HSE06 on r2SCAN+rVV10 geometries predicts that the antipolar Pbca phase of ZrO2 with Mg substituted on 6.25% of the cation sites and 3.12% of the O sites vacant for charge compensation (clamped to the polar phase's (001) plane at +2% biaxial strain, in its own lowest orientation, one quasi-random Zr30Mg2O62 cell) (remark: not checked against measurements) has a theoretical energy gap (counting any defect levels) of 5.13 eV.
DD-PBE0 on r2SCAN+rVV10 geometries predicts that anatase TiO2 with 1 Pb for Ti and 2 Ta for Ti in 16 formula units (lowest arrangement found, stress-free, space group P1) (remark: not checked against measurements) has a theoretical energy gap of 2.31 eV.
HSE06 on r2SCAN+rVV10 geometries gives polar orthorhombic (Pca21) Hf0.5Zr0.5O2 with Zn on 3.12% of the cation sites and compensating vacancies on 1.56% of the O sites ((001) film at 0% biaxial strain, one quasi-random Zr16Hf15ZnO63 cell, uniform polarization reversal through the tetragonal structure) a theoretical energy gap (at the transition state) of 5.51 eV.
DFT-PBEsol predicts that beryllium- and germanium-codoped wurtzite GaN, with 12.5% and 12.5% of cation sites occupied, respectively (stress-free, one quasi-random Ga36Be6Ge6N48 cell) (remark: the same calculation in HSE06 missed its lab check) has a theoretical energy gap (counting any defect levels) of 1.57 eV.
DFT-PBEsol gives halite-type ZnS with calcium replacing 50% of the host cations (stress-free, one quasi-random Zn24Ca24S48 cell) (remark: the same calculation in HSE06 missed its lab check) a theoretical energy gap (counting any defect levels) of 1.94 eV.
hybrid DFT (HSE06) gives monoclinic (P21/c) Hf0.5Zr0.5O2 with La on 6.25% of the cation sites, Y on 6.25% of the cation sites and compensating vacancies on 3.12% of the O sites (stress-free, one quasi-random Hf14Zr14La2Y2O62 cell) (remark: not checked against measurements) a theoretical energy gap (counting any defect levels) of 5.09 eV.
DD-PBE0 on r2SCAN+rVV10 geometries predicts that yttrium- and antimony-doped TiO2 anatase (1 Y and 1 Sb in place of titanium in 16 formula units) (lowest arrangement found, stress-free, space group C2) (remark: not checked against measurements) has a theoretical energy gap of 3.66 eV.
DFT (LDA) gives rock salt Zn0.67Mg0.33O with S on 4.17% of the anion sites (stress-free, one quasi-random Zn32Mg16O46S2 cell) (remark: the same calculation in HSE06 missed its lab check) a theoretical energy gap (counting any defect levels) of 1.70 eV.